{"formula": "tetragonal Ca2Pt4AuGe3", "sg": "P-4m2, tetragonal", "xc": "r²SCAN", "magnitude of the Au quadrupole coupling constant [MHz]": 54.1, "frequency of the uppermost Au NQR line [MHz]": 27.1}
{"formula": "BaLaCrO4", "sg": "I4mm", "xc": "r2SCAN with spin–orbit coupling", "MCA constant [MJ/m³]": -0.026, "magnetic anisotropy ΔE [meV per magnetic atom]": -0.016}